r²SCAN run on BaSrTa₂O₇ [Immm, orthorhombic] finished: highest polar LO phonon frequency = 865 cm-1